Calculated properties

When the (0001) PdAg surface (R-3m, no. 166) is calculated with DFT (r2SCAN), the work function Φ is 4.52 eV. When the (211) Pt6CuTe surface (Fm-3m, no. 225) is calculated with r2SCAN+rVV10, the work function Φ is 4.91 eV. When the (001) W5Ge3 surface (I4/mcm, no. 140) is calculated with DFT (r2SCAN), the work function Φ is 4.51 eV. We ran DFT (r2SCAN) on the (111) CoAl6 surface (Cmcm, no. 63) (no spin) and found that its work function Φ is 4.16 eV. When the (112) tetragonal V5Si3 surface is calculated with DFT (r2SCAN), the work function Φ is 3.97 eV. We ran DFT (r2SCAN) on the (101) Zr6In2C surface (Fm-3m, no. 225) and found that its work function Φ is 4.04 eV. We ran DFT (r2SCAN) on the (001) Os2IrP6 surface (Pnnm, no. 58) and found that its work function Φ is 5.05 eV. We ran r2SCAN+rVV10 on the (001) KThIr3Si3 surface (P4/nmm, no. 129) and found that its work function Φ is 2.35 eV. When the (11-20) TlAgO2 surface (R-3m, no. 166) is calculated with DFT (r2SCAN), the work function Φ is 5.28 eV. We ran DFT-PBEsol on the (001) ZrIrPt2 surface (P4/mmm, no. 123) and found that its work function Φ is 4.72 eV. We ran DFT (r2SCAN) on the (113) ordered HfPtCuIn0.5Al0.5 surface (P-4m2, no. 115) and found that its work function Φ is 4.34 eV. When the (010) Na2Ca9Sn3O4 surface (Cmmm, no. 65) is calculated with r2SCAN+rVV10, the work function Φ is 1.93 eV. We ran DFT (r2SCAN) on the (01-18) ScHfZr2N4 surface (R-3m, no. 166) and found that its work function Φ is 2.08 eV. When the (114) Ba2ThTaO6 surface (I4/m, no. 87) is calculated with DFT (r2SCAN), the work function Φ is 2.29 eV. We ran DFT (r2SCAN) on the (121) orthorhombic Mo2C surface and found that its work function Φ is 4.65 eV. In experiments on Mo2C (phase not stated), the work function is 4.74 eV. When the (112) surface of Mn2Fe3 (C2/c) is calculated with DFT (r2SCAN), the work function Φ is 4.17 eV.